Calculated properties

reaction Rh(acac)(CO)2* + O* → Rh(acac)(CO)* + CO2* on Rh(100), acac: acetylacetonate / r²SCAN+rVV10//rev-vdW-DF2 (remark: the same calculation in rev-vdW-DF2 missed its lab check) / reaction barrier referenced to the separately adsorbed reactants 1.92 eV
Al(CH₃)₃I* + Cu* ⟶ Al(CH₃)₂I* + Cu(CH₃)* on the mixed Al-Cu termination of the θ phase of CuAl₂, (101) face / rev-vdW-DF2 (remark: this method missed its lab check; the saddle is only one stage's, and another may be higher; DFT didn't follow the whole path) / reaction barrier referenced to the separately adsorbed reactants 0.53 eV
Pt(acac)2 + H → Pt(acac) + H(acac) (all species adsorbed on Pt(111)), Hacac: acetylacetone (enol), acac: acetylacetonate / r²SCAN+rVV10//rev-vdW-DF2 (remark: the same calculation in rev-vdW-DF2 missed its lab check; the saddle is only one stage's, and another may be higher; DFT didn't follow the whole path) / reaction barrier referenced to the separately adsorbed reactants 1.47 eV
reaction Ru(dmpd)2* + O* → Ru(dmpd)* + CH3C(CH2)CHC(CH3)CH2O* on Ru(10-11), dmpd: 2,4-dimethylpentadienyl / optB88-vdW//rev-vdW-DF2 (remark: the same calculation in rev-vdW-DF2 missed its lab check; the path may rise further; a lower path, on which other bonds change too, may exist; only an estimate, as no saddle converged) / reaction barrier referenced to the separately adsorbed reactants 0.69 eV
MoF₅* + SiI₃* → MoF₄* + SiFI₃* on Si-terminated h-MoSi₂(101̄1) / rev-vdW-DF2 (remark: this method missed its lab check; the surface itself rearranges; an adsorbate has partly split; the path's real top is probably higher; only an estimate, as no saddle converged) / reaction barrier referenced to the separately adsorbed reactants 1.79 eV
the reaction SiH4* + F* → SiH3* + HF* on Mo(321) precovered with 10.8 F per nm², 1.11 nm² cell / r²SCAN+rVV10//rev-vdW-DF2 (remark: the same calculation in rev-vdW-DF2 missed its lab check on clean surfaces' barriers; the layer rearranges into a higher form than its reference, and a lower one may exist; an adsorbed state may be short-lived; it may split as it lands) / reaction barrier referenced to the separately adsorbed reactants 1.62 eV
the reaction Ir(EtCp)(cod)* + O* → Ir(cyclo[C(CHCH3)CHCHCHCH])(cod)* + OH* on Ir(211), cod: 1,5-cyclooctadiene / RPBE//rev-vdW-DF2 (remark: an adsorbate's ring lies on the surface, and has nearly left its metal; a lower path, on which other bonds change too, may exist; the barrier may be far too high, as the path may not begin at the reactant's lowest pose) / reaction barrier referenced to the separately adsorbed reactants 1.60 eV
reaction Hf(N(CH3)2)3Cp(NH)* + H* → Hf(N(CH3)2)2Cp(NH)* + HN(CH3)2* on Hf/N-terminated HfN(100) / RPBE//rev-vdW-DF2 (remark: a much lower path may exist; only an estimate, as no saddle converged) / reaction barrier referenced to the separately adsorbed reactants 1.89 eV
surface reaction Ru(C₂H₅)Cl(CO)₃(ads) + H(ads) → RuCl(CO)₃(ads) + C₂H₆(ads) on Al/Ru-terminated RuAl(110) / r²SCAN+rVV10//rev-vdW-DF2 (remark: the same calculation in rev-vdW-DF2 missed its lab check; a ligand is bound by another atom than usual; the energy of spin polarization is rev-vdW-DF2's; may be too high, as its change with spin is borrowed; the slab's lower magnetic state isn't used) / reaction barrier referenced to the separately adsorbed reactants 2.34 eV
the reaction Ni(dmap)2* + H* → Ni(dmap)* + Hdmap* on Ni/Si-terminated NiSi(010) (axes b < a < c), Hdmap: 1-dimethylamino-2-propanol, dmap: 1-dimethylamino-2-propoxide / rev-vdW-DF2 (remark: this method missed its lab check; the surface itself rearranges; the path's real top is probably higher; only an estimate, as no saddle converged) / reaction barrier referenced to the separately adsorbed reactants 0.67 eV
elementary step AlH(CH₃)₂* + Ti(CH₃)Cl₃* → AlH(CH₃)₂Cl* + Ti(CH₃)Cl₂* on Al-terminated Al₃Ti(110) / RPBE//rev-vdW-DF2 / reaction barrier referenced to the separately adsorbed reactants 0.63 eV
the reaction NiCp(NO)* + O* → Ni(NO)* + cyclo[CH(O)CHCHCHCH]* on Ni(111) / RPBE//rev-vdW-DF2 (remark: the barrier may be too low, as DFT didn't follow the whole path; only an estimate, as no saddle converged) / reaction barrier referenced to the separately adsorbed reactants 2.82 eV
reaction Zr(MeCp)* + H* → Zr* + MeCpH* on Al-terminated D023-ZrAl3(110), MeCpH: 1-methylcyclopentadiene / RPBE//rev-vdW-DF2 (remark: the path's real top is probably higher; a lower minimum lies just before the saddle; only an estimate, as no saddle converged) / reaction barrier referenced to the separately adsorbed reactants 2.94 eV
reaction Cu(CH3)* + H* → Cu* + CH4* on Al/Cu-terminated η2-CuAl(001) (axes b < c < a) / RPBE//rev-vdW-DF2 (remark: a lower minimum lies just before the saddle) / reaction barrier referenced to the separately adsorbed reactants 1.01 eV
TaCl₅* + Si* → TaCl₄* + SiCl* on TaSi₂(101̄2) (Si termination, precovered with 11.8 Si per nm²), A = 1.53 nm² / RPBE//rev-vdW-DF2 (remark: a ligand has nearly left the adsorbed molecule; the surface itself rearranges) / reaction barrier referenced to the separately adsorbed reactants 0.57 eV
the reaction Ta(CH3O)4N* + H* → Ta(CH3O)3N* + CH3OH* on N-terminated ε-TaN(10-11) / optB88-vdW//rev-vdW-DF2 (remark: the same calculation in rev-vdW-DF2 missed its lab check; the saddle is only one stage's, and another may be higher; a lower path, on which other bonds change too, may exist; a much lower path may exist; DFT didn't follow the whole path) / reaction barrier referenced to the separately adsorbed reactants 2.01 eV